{"compound": "InP (F-43m) at a substitutional Se doping level of 3.1×10²⁰ cm⁻³ (P-site dopant fraction x = 1.56%)", "system": "periodic dopant array, charge state q = 0, cell fixed to the undoped r2SCAN+rVV10 lattice, no SOC", "method": "TASK on r²SCAN geometries", "remark": "not checked against measurements", "shift of the valence band edge on doping (aligned at the host's cores) [eV]": -0.028, "spectral weight kept by the valence band edge [%]": 99, "share of the valence band edge on Se [%]": 0.6, "shift of the conduction band edge on doping (aligned at the host's cores) [eV]": -0.059, "spectral weight kept by the conduction band edge [%]": 97, "share of the conduction band edge on Se [%]": 1.2}